Calculated properties

Compound	Symmetry	Theory	Magnetic moment per atom [μB/atom]
CsPaO3	P63/mmc	r2SCAN meta-GGA	0.00